Calculated properties

Mo (Im-3m, no. 229), ordered substitutional alloy with Ag occupying 1/16 of the Mo sites, neutral Mo15Ag cell of symmetry Pm-3m by PBEsol → average cell edge a reduced to the host unit cell 3.137 Å